Calculated properties

lead calcium sulfide (PbCaS2) [R-3m, no. 166] / DFT-LDA / average electron effective mass 0.26 mₑ
indium gallium aluminum phosphide (In2Ga2AlP5) [I-4m2, no. 119] / r2SCAN meta-GGA / average electron effective mass 0.21 mₑ
MgZn3Hg2S5Se [Cm, no. 8] / r2SCAN meta-GGA / average electron effective mass 0.14 mₑ
Mg2Zn3SSe4 [Cm] / DFT-LDA / average electron effective mass 0.13 mₑ
Sc2O2S [Immm] / r2SCAN meta-GGA / average electron effective mass 0.73 mₑ
ZnSiSe3 [R-3, no. 148] / rVV10 / average electron effective mass 0.06 mₑ
yttrium gallium aluminum nitride (Y2Ga2AlN5) [R-3m, no. 166] / MGGAC / average electron effective mass 0.39 mₑ
Zn3Se2Te [P3m1, no. 156] / HSE06 hybrid DFT / average electron effective mass 0.13 mₑ
Ba2AuO2Br [R-3m, no. 166] / HSE06 hybrid DFT / average electron effective mass 0.63 mₑ
cadmium manganese telluride (CdMnTe2) [Pmm2, no. 25] / r2SCAN meta-GGA (remark: not the ground state; doubtful) / average electron effective mass 2.06 mₑ
Na2Ca2AsP [P-4m2, no. 115] / DFT-LDA / average electron effective mass 0.24 mₑ
CsBeBr2Cl [Cmc21] / MS2 / average electron effective mass 0.40 mₑ